Calculated properties

Calculations on a surface Co atom (bonded to 7 Si, and to C of the adsorbate; 0.2 Å below the adsorbate-free surface's top heavy atom; one of 2 alike) beside reacted Co2(CO)8 (split into 2 × C4CoO4 (on Co and Si)) on pristine CoSi2(111) terminated by a complete Si–Co–Si triple layer (adsorbed at an areal density of 0.91/nm²) with PBEsol ΔSCF on r2SCAN+rVV10 geometries (remark: its lab check passed, but had no case like this; other products may be lower) yield a binding energy offset of the cobalt 2p3/2 photoemission peak from the substrate's own peak of 0.32 eV.

With PBEsol ΔSCF on r2SCAN+rVV10 geometries, we obtain for a surface Co atom (bonded to 9 Co, and to S of the adsorbate; 0.1 Å above the adsorbate-free surface's top heavy atom; one of 2 alike) beside intact adsorbed EtSH on bare Co(0001) (coverage 1.19 per nm²) (remark: its lab check passed, but had no case like this; at best metastable, as a reacted form is lower; about the mean of a spin-split line) a binding energy offset of the cobalt 2p3/2 photoemission peak from the substrate's own peak of -0.11 eV.

With PBEsol ΔSCF on r2SCAN+rVV10 geometries, we obtain for a Co atom (in C2CoNO3; bonded to 2 C and N, and to 2 Al of the surface) of reacted Co(CO)3(NO) (split into C2CoNO3 (on Al and Ru) and CO (on Ru)) on bare RuAl(110) (coverage 1.00 per nm²) (remark: not checked against measurements; other products may be lower; less sure for a transition metal in a compound) a Co 2p3/2 core-level shift relative to Co bonded to N and 3 C in gas-phase Co(CO)3(NO), with the work function of the adsorbate-free surface added of -4.14 eV.